{"compound": "SiH2Br2 adsorbed on Si-terminated NbSi2(10-12)", "method": "rev-vdW-DF2", "remark": "some starts fell apart, so it may be short-lived", "shortest adsorbate-to-substrate Si–Nb bond distance [Å]": 2.63, "nearest-neighbour distance from adsorbate Si to surface Si [Å]": 2.66, "shortest adsorbate-to-substrate H–Nb bond distance [Å]": 1.90, "longest intra-adsorbate Br-Si bond length [Å]": 2.31, "longest intra-adsorbate Si-H bond length [Å]": 1.73}